Q: What does rev-vdW-DF2//r2SCAN+rVV10 give for the reaction Ca* + TiF4(g) → [1 Ti in Ca's place, with 2 F adsorbed]* + CaF2(g) at a top Ca atom (originally bonded to 5 O) on bare CaO(100) (1.37 nm² cell) (remark: not checked against measurements)?
A: The reaction energy ΔE of the surface conversion is -0.08 eV.

Q: What does ωB97M-V//r2SCAN+rVV10 give for the reaction Y* + TaF5(g) → [1 Ta in Y's place, with 2 F adsorbed]* + YF3(g) at a top Y atom (originally bonded to 5 O) on bare bixbyite Y2O3(111) (1.94 nm² cell) (remark: not checked against measurements)?
A: The reaction energy ΔE of the surface conversion is -3.18 eV.